## zinc-blende Ge0.5Si0.5, Cr incorporated on the Ge sublattice, ordered model, q = -1, spin moment 3 μB, without phonon-carrier scattering, n_def = 1×10²⁰ cm⁻³
r2SCAN + T-matrix and Boltzmann transport results
remark: this method missed its lab check on dopants that give free carriers; leaves out scattering by the defect's spin or reorientation; rough, as its electronic state depends on the k-points; the real, disordered material conducts heat much less well
lattice thermal conductivity at 300 K (free paths limited by boundaries to 20 nm): 7.50 W/(m K)
lattice thermal conductivity at 300 K (free paths limited by boundaries to 100 nm): 14.2 W/(m K)
lattice thermal conductivity at 300 K (free paths limited by boundaries to 1000 nm): 20.0 W/(m K)

## indium(III) phosphide, Cr incorporated on the In sublattice, neutral defect with 3 unpaired electrons, concentration 1 × 10²⁰ cm⁻³
r2SCAN + T-matrix and Boltzmann transport results
remark: this method missed its lab check; leaves out scattering by the defect's spin or reorientation; rough, as its electronic state depends on the k-points
lattice thermal conductivity at 300 K (with only the defect's mass change): 40.6 W/(m K)
lattice thermal conductivity at 300 K (with only the defect's force-constant change): 15.0 W/(m K)